Calculated properties

1. Al(CH3CH(CH2)CH3)2(Me-amd) adsorbed on Al/Cu-terminated θ-CuAl2(101), Me-amd: N,N'-dimethylacetamidinate: rev-vdW-DF2 shortest bond from adsorbate Al to surface Cu 2.56 Å, shortest bond from adsorbate N to surface Al 1.92 Å, Al-C bond length within the adsorbate 2.01 Å, longest C-C bond length within the adsorbate 1.54 Å, longest C-N bond length within the adsorbate 1.47 Å, Al-N bond length within the adsorbate 2.00 Å